Calculated properties

Calculations on NaSnAs (P6_3mc) with rev-vdW-DF2 yield an elastic tensor component C33 of 34.51 GPa, an elastic tensor component C44 of 13.49 GPa and a Poisson's ratio νH in the Hill approximation of 0.248.
Calculations on K2ZrF6 (P-31m) with HSE06 yield an elastic tensor component C33 of 40.63 GPa, an elastic tensor component C44 of 19.46 GPa, a Poisson's ratio νH in the Hill approximation of 0.303, a polycrystalline longitudinal sound velocity of 4.152 km s⁻¹, a polycrystalline shear wave velocity of 2.205 km s⁻¹ and a Debye temperature derived from elastic moduli of 277.0 K.
With PBEsol, we obtain for InAlO3 (R3c) an elastic tensor component C33 of 252.3 GPa, an elastic tensor component C44 of 92.91 GPa, a Poisson's ratio νH in the Hill approximation of 0.264, a polycrystalline longitudinal sound velocity of 7.155 km s⁻¹, a polycrystalline shear wave velocity of 4.050 km s⁻¹ and a Debye temperature derived from elastic moduli of 618.2 K.
Calculations on Pt5Cu4 (I4/mmm) with PBEsol yield an elastic tensor component C33 of 272.9 GPa, an elastic tensor component C44 of 94.29 GPa, a Poisson's ratio νH in the Hill approximation of 0.369, a polycrystalline longitudinal sound velocity of 4.377 km s⁻¹, a polycrystalline shear wave velocity of 1.993 km s⁻¹ and a Debye temperature derived from elastic moduli of 280.5 K.